DFT results

vdW-DF-C09 run on WRuCu (space group I4mm, #107) finished: electronic DOS in a window of about ±0.2 eV centered on the Fermi energy = 0.936 states/eV per atom, mean Fermi speed = 2.186 10⁵ m/s
DFT-LDA run on V5Ir (space group Cmmm) finished: electronic DOS in a window of about ±0.2 eV centered on the Fermi energy = 0.800 states/eV per atom
hybrid DFT (HSE06) run on Ag5Al4 (space group Immm, #71) finished: electronic DOS in a window of about ±0.2 eV centered on the Fermi energy = 0.275 states/eV per atom
N12 run on CoPtGe8 (space group C222, #21) finished: electronic DOS in a window of about ±0.2 eV centered on the Fermi energy = 0.392 states/eV per atom
BLYP run on Ru2Ta2C3 (space group C2/m) finished: electronic DOS in a window of about ±0.2 eV centered on the Fermi energy = 0.364 states/eV per atom
LDA (VWN) run on beta-In2Se3 (space group R-3m) finished: electronic DOS in a window of about ±0.2 eV centered on the Fermi energy = 0.152 states/eV per atom
SCAN run on dinickel germanide (space group P63/mmc, #194) finished: electronic DOS in a window of about ±0.2 eV centered on the Fermi energy = 0.585 states/eV per atom
HISS run on RuCu4Al5 (space group C2/m, #12) finished: electronic DOS in a window of about ±0.2 eV centered on the Fermi energy = 0.259 states/eV per atom